Computed values

compound  symmetry  case  method  remark  result
CaIn3  Pm-3m  -  PBEsol  doubtful  DOS near E_F (about ±0.2 eV) 0.475 states/eV per atom; ⟨v_F⟩ 8.219 10⁵ m/s
SnSiP2  I-42d  -  HSE06  -  DOS near E_F (about ±0.2 eV) 0.040 states/eV per atom
Ge3Bi2Te6  R3m  +1.5% [11-20] uniaxial strain  r2SCAN+rVV10  -  strain averaged over the two transverse directions -0.501 %
SrTiV2O8  P-3m1  +2.4% biaxial strain in the (11-20) plane  HSE06  -  unit-cell edge length a 5.565 Å; c-axis length 6.891 Å; mass density 3.353 g/cm3; mean nearest-neighbor separation 1.791 Å; shortest bond length from V to its first coordination sphere 1.628 Å; longest center-to-vertex distance in the V coordination polyhedron 1.737 Å